Q: What does a mean-field microkinetic model on optB88-vdW//rev-vdW-DF2 (worse than guessing on published processes) give for thermal ALD of Cu on Cu(111) from [CuCl]3, then HCOOH (doses: 10 Pa for 2 s then 100 Pa for 10 s, with 5 s purges) (remark: this model missed its lab check; growth may be false or begin too cold, as the functionals may put it too far downhill; no growth of Cu)?
A: The net GPC (Cu, 100 °C) is 0.022 atoms/nm².